DFT results

At the DFT (r2SCAN) level, RhZnGa₄ in No. 140 shows an elastic shear modulus of 22.7 GPa, a Young's modulus (Y) of 63.4 GPa, a ν of 0.39, a mass density of 7.63 g/cm³, a bulk modulus of 98.7 GPa and a Ranganathan–Ostoja-Starzewski anisotropy index of 3.1.
At the r2SCAN+rVV10 level, Cs₃Ag₂CdCl₉ in No. 164 shows a L* of 22, an a* of 21, a CIE 1976 b* coordinate of 8 and a C*_ab of 22.